DFT results

Li2V3O5 (space group C2/m) / r2SCAN+U / formation enthalpy -2.42 eV per atom
monoclinic ScCuTe₂ (space group C2/m) / r2SCAN meta-GGA / total magnetic moment per atom 0.00 μB per atom